Computed values

According to rev-vdW-DF2, Mo3TaSe6Te2 (#10) (remark: doubtful: it includes the strain energy of another functional's geometry) has a formation energy from the elements of -0.41 eV atom⁻¹.